B2GP-PLYP-D3(BJ)//ωB97X-D3(BJ) gives the gas-phase dissociative ionization e⁻ + WCp2H2 → WCp2H⁺ + H + 2 e⁻ (remark: not checked against measurements) a thermochemical threshold energy at 0 K of 9.12 eV.
rev-vdW-DF2 gives Re on Hf's site beside a vacancy of S in free-standing monolayer 1T-HfS2 (remark: not checked against measurements) a binding energy (positive if they attract) (between neutral defects) of 0.85 eV.
rev-vdW-DF2//r²SCAN+rVV10 predicts that tetrakis(tert-butoxo)hafnium adsorbed on a full inhibitor layer of acetic acid (bound by AcOH → C2H3O2* + ½ H2; 7.4 per nm²), less one molecule per cell, on clean tungsten (110) surface (slab cell with a surface area of 1.48 nm²) (remark: not checked against measurements) has a molecular adsorption energy (negative if bound) of -0.52 eV.
ωB97M-V//ωB97X-D3(BJ) gives the reactant complex of the gas-phase ligand exchange CuI + SiH2Cl2 → CuCl + SiH2ClI (singlet) (remark: not checked against measurements) an enthalpy at 298 K relative to the separated reactants of -71.8 kJ/mol.